compound & symmetry & functional & mixing enthalpy with respect to Immm Pb$_{3}$S$_{2}$Te and Immm Pb$_{3}$Se$_{2}$Te [meV/atom] \\
\hline
Pb6 S1 Se3 Te2 & C2 & DFT-PBEsol & 1.078 \\